Calculated properties

Calculations on MgMnC2O6 in R-3 with PET-OMat-S (machine-learned potential) yield an average volume per atom of 10.2 Å^3/atom. With HSE06@PBE, we obtain for ordered Mg₀.₅Hg₀.₅Se in P3m1 (-2.25% uniaxial strain along [1-100], other dimensions held) a calculated VBM–CBM gap of 1.13 eV. Calculations on ordered Sn₀.₃Ge₀.₄Si₀.₃ in Cm with PET-MAD-S 1.6 (machine-learned potential) yield an E_form of 0.10 eV atom⁻¹. Calculations on ZrCd₂ in I4/mmm (+3% biaxial strain in the (001) plane) with DFT (LDA) yield a near-Fermi-level density of states (DOS, window half-width ≈ 0.2 eV) of 0.702 states/eV per atom and an average band velocity magnitude at EF of 4.888 10⁵ m/s.